crystal, symmetry, functional, result
Li5Cl3Br2, R-3m, PET-MAD-S 1.6+D3(BJ) (machine-learned potential), "elastic stiffness constant C44 22.43 GPa; Hill-averaged Poisson ratio 0.226; longitudinal sound speed in the polycrystalline material 4.784 km/s; speed of sound (shear waves, polycrystal) 2.845 km/s; Debye temperature from elastic constants 359.9 K"
Pb₄Se₃Te, "R3m, #160", GGA-PBE, "elastic stiffness constant C44 10.64 GPa; Hill-averaged Poisson ratio 0.309; longitudinal sound speed in the polycrystalline material 2.502 km/s; speed of sound (shear waves, polycrystal) 1.315 km/s; Debye temperature from elastic constants 138.0 K"
MoNa₂O₆Zr, "R3, #146", MACE-MPA-0 (machine-learned potential), "elastic stiffness constant C44 49.94 GPa; highest Γ-point phonon frequency of the simulation cell 846.5 1/cm; Hill-averaged Poisson ratio 0.269; longitudinal sound speed in the polycrystalline material 6.338 km/s; speed of sound (shear waves, polycrystal) 3.563 km/s; Debye temperature from elastic constants 505.7 K"
Ca₂ClSb, "P3m1, #156", PET-MAD-S 1.6 (machine-learned potential), elastic stiffness constant C44 2.02 GPa; Hill-averaged Poisson ratio 0.394
Al4P3As, R3m, PET-OMat-S+D3(BJ) (machine-learned potential), elastic stiffness constant C44 39.34 GPa; Hill-averaged Poisson ratio 0.274; H_V (empirical estimate) 6.760 GPa
Al₃Cu₄, "R3̄m, #166", EAM (force field), elastic stiffness constant C44 29.56 GPa
Al₂GaLu₄O₁₂Sc, "R3, #146", MACE-MPA-0 (machine-learned potential), elastic stiffness constant C44 79.06 GPa; highest Γ-point phonon frequency of the simulation cell 650.0 1/cm
Y2Sc2Si3, P-6m2, GGA-PBEsol, elastic stiffness constant C44 24.95 GPa